Computed values

| Formula | System | Theory | Remark | Result |
|---|---|---|---|---|
| H2O* on Br-precovered Mo(110), 6.2 Br nm⁻² | 1.12 nm² surface supercell | rev-vdW-DF2 | - | Bader charge on the adsorbate (net) 0.00 e; adsorption-induced work function change -0.18 eV; highest-frequency harmonic mode of the adsorbate 3590 cm^-1 |
| H2S adsorbed on chlorinated α-Al2O3(0001), with 5.1 terminal Cl and 5.1 bridging OH per nm² | molecular adsorbate, areal density 0.73 nm⁻² | r2SCAN+rVV10 | - | Bader charge on the adsorbate (net, positive for electron loss) 0.06 e; change in vacuum level on adsorption -0.28 eV |
| ZrCl4 adsorbed on the bare (0001) facet of Ti | molecular adsorbate, areal density 0.84 nm⁻² | r2SCAN+rVV10 | partly dissociated, with a bond stretched by over 18%; may include a change of the slab's magnetic state; the slab's magnetism is unchecked; the slab's magnetism is probably much exaggerated; at best metastable, as a reacted form is lower in r2SCAN+rVV10; some Bader basins are ill defined | Bader charge on the adsorbate (net, positive for electron loss) -2.12 e |
| CH2CHCH on Co/Si-terminated CoSi2(110) | - | rev-vdW-DF2 | - | Bader charge on the adsorbate (net) -1.38 e; adsorption-induced work function change at a coverage of one adsorbate per 1.21 nm² -0.38 eV; highest-frequency harmonic mode of the adsorbate 3038 cm^-1 |
| SiI2N(C(CH3)(NCH3))(CH3) adsorbed on Sc/Si-terminated ScSi(010) (axes c < a < b) | - | rev-vdW-DF2 | the program warned about an electronic state; some starts fell apart, so it may be short-lived | Bader charge on the adsorbate (net) -1.84 e; adsorption-induced work function change at a coverage of one adsorbate per 1.16 nm² 0.48 eV; highest-frequency harmonic mode of the adsorbate 2995 cm^-1 |
| CH3C(O)CHC(CH2)O* on B-precovered Rh(111), 23.5 B nm⁻² | 1.57 nm² surface supercell | rev-vdW-DF2 | the surface itself rearranges; the layer has a lower arrangement that the search missed; the search may have missed a lower arrangement of the layer | Bader charge on the adsorbate (net) -2.59 e; adsorption-induced work function change -0.37 eV; highest-frequency harmonic mode of the adsorbate 3061 cm^-1 |
| atomic N adsorbed on Si(100)-(2×1), with one NH2 and one H on each dimer, and every NH2 on the same side of the row | coverage 0.85 per nm² | r2SCAN+rVV10 | the gap nearly closes, so it's sensitive to the cell and method; a bond of the surface opens | Bader charge on the adsorbate (net, positive for electron loss) -2.08 e; change in vacuum level on adsorption 0.13 eV; size of the Hirshfeld-partitioned spin moment on the adsorbed species 0.26 Bohr magnetons |
| Ru(10-11) slab with adsorbed cyclo[C(C(C)(CH2))CHCHCCHCH] | - | rev-vdW-DF2 | - | Bader charge on the adsorbate (net) -1.32 e; adsorption-induced work function change at a coverage of one adsorbate per 0.93 nm² -0.87 eV; highest-frequency harmonic mode of the adsorbate 3124 cm^-1 |
| H adatom on clean GaP(110) | 0.80 adsorbates per nm² | r2SCAN+rVV10 | the gap nearly closes, so it's sensitive to the cell and method | Bader charge on the adsorbate (net, positive for electron loss) -0.48 e; change in vacuum level on adsorption -0.26 eV; size of the Hirshfeld-partitioned spin moment on the adsorbed species 0.00 Bohr magnetons |
| CH2CC on Al/Ir-terminated IrAl(110) | - | rev-vdW-DF2 | - | Bader charge on the adsorbate (net) -1.06 e; adsorption-induced work function change at a coverage of one adsorbate per 1.02 nm² -0.41 eV; highest-frequency harmonic mode of the adsorbate 3092 cm^-1 |
| NH2 on the (111) surface of iridium precovered with 5.8 NH species per nm² | 1.03 nm² surface supercell | rev-vdW-DF2 | - | Bader charge on the adsorbate (net) -0.26 e; adsorption-induced work function change -0.41 eV; highest-frequency harmonic mode of the adsorbate 3430 cm^-1 |
| Si(OEt)4 adsorbed on amorphous SiO2 with 4.1 OH per nm² | molecular adsorbate, areal density 0.69 nm⁻² | r2SCAN+rVV10 | one small patch, and a learned potential made the glass; the surface is metastable, as it has a lower form | Bader charge on the adsorbate (net, positive for electron loss) 0.08 e; change in vacuum level on adsorption -0.52 eV |
| AlH3I adsorbed on Al-terminated Al3Ta(110) | - | rev-vdW-DF2 | - | Bader charge on the adsorbate (net) -1.45 e; adsorption-induced work function change at a coverage of one adsorbate per 1.4 nm² 0.35 eV; highest-frequency harmonic mode of the adsorbate 1343 cm^-1 |
| AlH3Cl on Al/Ni-terminated NiAl(110) | - | rev-vdW-DF2 | - | Bader charge on the adsorbate (net) -0.33 e; adsorption-induced work function change at a coverage of one adsorbate per 0.94 nm² 0.40 eV; highest-frequency harmonic mode of the adsorbate 1680 cm^-1 |
| Ru(EtCp) adsorbed on Al-terminated RuAl(100) | - | rev-vdW-DF2 | - | Bader charge on the adsorbate (net) -1.84 e; adsorption-induced work function change at a coverage of one adsorbate per 1.07 nm² 0.10 eV; highest-frequency harmonic mode of the adsorbate 3145 cm^-1 |
| CH3CH(CH3)N(ads) on the mixed Ni–Si termination of NiSi(010) (unit cell edges b < a < c) | - | rev-vdW-DF2 | - | Bader charge on the adsorbate (net) -1.36 e; adsorption-induced work function change at a coverage of one adsorbate per 1.16 nm² -0.52 eV; highest-frequency harmonic mode of the adsorbate 3014 cm^-1 |
| SiH3 adsorbed on bare TiN(100) | coverage 0.86 per nm², intact | r2SCAN+rVV10 | the program warned about an electronic state | Bader charge on the adsorbate (net, positive for electron loss) -0.53 e; work function change upon adsorption 0.76 eV; size of the Hirshfeld-partitioned spin moment on the adsorbed species 0.00 Bohr magnetons |
| CH3CO adsorbed on Pt(111) | - | rev-vdW-DF2 | - | Bader charge on the adsorbate (net) -0.02 e; adsorption-induced work function change at a coverage of one adsorbate per 1.29 nm² -0.57 eV; highest-frequency harmonic mode of the adsorbate 3046 cm^-1 |
| InMe3 adsorbed on β-Si3N4(0001) with 6.0 OH and 6.0 NH per nm² | molecular adsorbate, areal density 0.67 nm⁻² | r2SCAN+rVV10 | the surface is metastable, as it has a lower form | Bader charge on the adsorbate (net, positive for electron loss) 0.01 e; change in vacuum level on adsorption -0.20 eV |
| atomic O adsorbed on Si-terminated hexagonal MoSi2(10-11) | - | rev-vdW-DF2 | - | Bader charge on the adsorbate (net) -1.61 e; adsorption-induced work function change at a coverage of one adsorbate per 1.07 nm² 0.10 eV; highest-frequency harmonic mode of the adsorbate 622 cm^-1 |
| RuCpEt(CO)2 adsorbed on bare θ-TaN(0001), ending in Ta | molecular adsorbate, areal density 1.12 nm⁻² | r2SCAN+rVV10 | the surface is metastable, as it has a lower form; at best metastable, as a reacted form is lower in r2SCAN+rVV10 | Bader charge on the adsorbate (net, positive for electron loss) -3.10 e; work function change upon adsorption -1.65 eV |
| Si adatom on Cu(111) | - | rev-vdW-DF2 | - | Bader charge on the adsorbate (net) 0.30 e; adsorption-induced work function change at a coverage of one adsorbate per 0.9 nm² -0.01 eV; highest-frequency harmonic mode of the adsorbate 292 cm^-1 |
| Al(CH3CH(CH3)O)Cl adsorbed on Al-terminated γ-TiAl(110) | - | rev-vdW-DF2 | - | Bader charge on the adsorbate (net) -0.70 e; adsorption-induced work function change at a coverage of one adsorbate per 1.37 nm² -0.12 eV; highest-frequency harmonic mode of the adsorbate 3019 cm^-1 |
| H2O2/m-HfO2(-111) (clean surface) | molecular adsorbate, areal density 0.76 nm⁻² | r2SCAN+rVV10 | at best metastable, as a reacted form is lower in r2SCAN+rVV10 | Bader charge on the adsorbate (net, positive for electron loss) -0.07 e; change in vacuum level on adsorption 0.26 eV |
| H2S adsorbed on diamond(100)-(2×1), with one H on each dimer atom | coverage 0.99 per nm², intact | r2SCAN+rVV10 | - | Bader charge on the adsorbate (net, positive for electron loss) -0.01 e; change in vacuum level on adsorption -0.03 eV |
| HCl adsorbed on amorphous Si2N2O with 1.7 NH2, 3.4 OH and 3.4 NH per nm² | coverage 0.85 per nm², intact | r2SCAN+rVV10 | one small patch, and a learned potential made the glass; the surface is metastable, as it has a lower form; at best metastable, as a reacted form is lower in r2SCAN+rVV10 | Bader charge on the adsorbate (net, positive for electron loss) -0.04 e; change in vacuum level on adsorption 0.41 eV |
| SiC(CH3)(NCH3)2 adsorbed on Co(0001) | - | rev-vdW-DF2 | some starts fell apart, so it may be short-lived | Bader charge on the adsorbate (net) -0.42 e; adsorption-induced work function change at a coverage of one adsorbate per 0.85 nm² -1.45 eV; highest-frequency harmonic mode of the adsorbate 3063 cm^-1 |
| ZrCl4 adsorbed at the hydroxylated (111) facet of bixbyite-structured Y2O3 bearing 3.1 bridging OH groups per nm² | molecular adsorbate, areal density 0.52 nm⁻² | r2SCAN+rVV10 | at best metastable, as a reacted form is lower in r2SCAN+rVV10; a bond of the surface opens | Bader charge on the adsorbate (net, positive for electron loss) -0.40 e; change in vacuum level on adsorption 1.33 eV |
| atomic H adsorbed on fluorinated rutile SnO2(110), with 4.7 terminal F and 4.7 bridging F per nm² | 0.78 adsorbates per nm² | r2SCAN+rVV10 | a self-trapped state could be lower; the gap nearly closes, so it's sensitive to the cell and method | Bader charge on the adsorbate (net, positive for electron loss) 0.73 e; change in vacuum level on adsorption -1.08 eV; size of the Hirshfeld-partitioned spin moment on the adsorbed species 0.00 Bohr magnetons |
| Si-terminated HfSi(210) slab with SiH3SiH2 adsorbed (bulk axes b < c < a) | - | rev-vdW-DF2 | - | Bader charge on the adsorbate (net) -0.79 e; adsorption-induced work function change at a coverage of one adsorbate per 1.07 nm² 0.14 eV; highest-frequency harmonic mode of the adsorbate 2119 cm^-1 |
| CH3/hydroxylated m-ZrO2(-111), bridging OH density 4.5 nm⁻² | molecular adsorbate, areal density 0.75 nm⁻² | r2SCAN+rVV10 | - | Bader charge on the adsorbate (net, positive for electron loss) 0.02 e; change in vacuum level on adsorption -0.10 eV; size of the Hirshfeld-partitioned spin moment on the adsorbed species 0.86 Bohr magnetons |
| SiH2Cl2 adsorbed on Si0.5Ge0.5(100)-(2×1), with one H on each dimer atom | coverage 0.82 per nm², intact | r2SCAN+rVV10 | one random arrangement of the alloy | Bader charge on the adsorbate (net, positive for electron loss) -0.02 e; change in vacuum level on adsorption 0.23 eV |